Simulation summary

At the r2SCAN meta-GGA level, a substitutional Mg impurity at the Ti site in B₂NbTi (Amm2) (1 out of 7) shows an a of 3.099 Å, a unit-cell parameter b of 3.302 Å, a c-axis length of 8.649 Å, a mean dopant-site bond length (CN = 7) of 2.471 Å and a relative change in volume per atom of 0.604 %. At the DFT (PBEsol) level, B substituting for C in ZrC (P63/mmc) (1 in 16) shows an a of 3.873 Å, a c-axis length of 4.681 Å, a mean dopant-site bond length (CN = 5) of 2.325 Å and a relative change in volume per atom of 0.835 %. At the PBE+D3(BJ) level, a substitutional Se impurity at the S site (site 3 of 6) in PdS₆WZr (Cm) (1 out of 18) shows an a of 11.39 Å, a unit-cell parameter b of 3.264 Å, a c-axis length of 9.794 Å, a mean dopant-site bond length (CN = 3) of 2.625 Å and a relative change in volume per atom of 0.509 %. Measurements on InN (P63mc) find a = 3.54 Å (wurtzite, 298 K). According to DFT (PBEsol), indium nitride has an a of 3.531 Å and a c-axis length of 5.704 Å. According to DFT (PBE), Ir₂Pd (I4/mmm) has an a of 2.755 Å, a c-axis length of 11.70 Å, a D_calc of 18.37 g/cm3, a nearest-neighbor distance averaged over all atoms of 2.689 Å and a minimum nearest-neighbour distance of 2.657 Å. At the PBE+D3(BJ) level, BiSb3Se3Te3 (Cm) shows an a of 7.239 Å, a unit-cell parameter b of 4.181 Å and a c-axis length of 19.50 Å. According to r2SCAN meta-GGA, Cd₂MgO₆Zn₃ (Cm) has an a of 12.38 Å, a unit-cell parameter b of 3.339 Å and a c-axis length of 7.937 Å. According to DFT (PBE), Hf₂O₈TiZr (I4̄2m) has an a of 5.045 Å and a c-axis length of 10.51 Å. At the DFT (PBE) level, Al substituting for Hg in a sheet of HgSO4 (1 in 4) shows an a of 5.293 Å, a unit-cell parameter b of 6.383 Å, a thickness excluding van der Waals radii of 3.994 Å, a mean dopant-site bond length (CN = 4) of 1.773 Å and a relative variation of the area per atom of 0.246 %. At the DFT (PBEsol) level, ordered In₀.₆Al₀.₄P (Imm2) shows an a of 4.037 Å, a unit-cell parameter b of 20.17 Å and a c-axis length of 5.705 Å. At the DFT (PBEsol) level, a substitutional Ga impurity at the Si site in Si₂Tc₂Th (I4/mmm) (at a (001) biaxial strain of +1.6% (ordered structure's axes), site fraction 1/10) shows an a of 4.259 Å, a c-axis length of 9.671 Å, a mean dopant-site bond length (CN = 5) of 2.510 Å and a relative change in volume per atom of 0.381 %. At the PBE+D3(BJ) level, a substitutional P impurity at the Se site (next to 3 Mo) in MoS₂Se₂W (P3m1) (1 out of 8) shows an a of 3.217 Å, a c-axis length of 12.20 Å, a mean dopant-site bond length (CN = 3) of 2.413 Å and a relative change in volume per atom of -1.420 %. At the DFT (PBEsol) level, a substitutional vanadium impurity in fcc ruthenium (1 out of 27) shows an a of 3.765 Å, a mean dopant-site bond length (CN = 12) of 2.654 Å and a relative change in volume per atom of -0.078 %. At the DFT (PBEsol) level, CoNiSi4 (R-3m) shows an a of 3.769 Å and a c-axis length of 18.51 Å. At the DFT (PBEsol) level, a substitutional Nb impurity at the Zr site in C₂SiZr (R3m) (1 out of 7) shows an a of 3.271 Å, a c-axis length of 16.84 Å, a mean dopant-site bond length (CN = 4) of 2.046 Å and a relative change in volume per atom of -1.201 %. At the r2SCAN meta-GGA level, a substitutional In impurity at the Mg site (site 3 of 3) in ordered MgSe₀.₄Te₀.₆ (C2/m) (1 out of 15) shows an a of 7.092 Å, a unit-cell parameter b of 4.095 Å, a c-axis length of 16.84 Å, a mean dopant-site bond length (CN = 6) of 2.977 Å and a relative change in volume per atom of 1.489 %.